{"compound": "diffusive transport of oxygen along the Al(111)/TiN(111) coincidence interface (TiN terminated by Ti)", "system": "matched at 13:12 surface cells, rotated by 16.1°, TiN strained by -1.7% and -1.7%", "method": "RPBE", "remark": "the same calculation in r2SCAN missed its lab check; an idealized interface", "segregation energy from the energetically most favorable site in bulk aluminum (negative if exothermic) [eV]": -0.41}
{"compound": "Si at the Σ13 (510)[001] symmetric tilt grain boundary in fcc Al", "system": "0.82 solute atoms per nm²", "method": "DFT (PBEsol)", "remark": "the same calculation in r2SCAN missed its lab check", "segregation energy at the most favorable segregation site, referenced to the lowest-energy bulk Al site (negative means segregation is favorable) [eV]": -0.36}